{"compound": "C₂₂Cl₁₄", "space_group": "C2/m", "method": "HSE06+D3", "remark": "doubtful: it relaxed to a cell whose proportions differ from the given one's by over 8%", "average volume per atom [Å3/atom]": 18.9}
{"compound": "CoRu₅Sn₆", "space_group": "C2/m", "system": "+1.2% biaxial strain in the (001) plane", "method": "HSE06", "remark": "doubtful: the cell isn't fully relaxed", "electronic density of states near the Fermi level (within about 0.4 eV) [states/eV per atom]": 0.333, "spin polarization ratio near the Fermi energy [%]": -28.22, "highest spin magnetic moment among all atomic sites [Bohr magnetons]": 1.986, "E_strain [meV/atom]": -19.63, "mean in-plane normal stress in the tension-positive convention [GPa]": 2.593}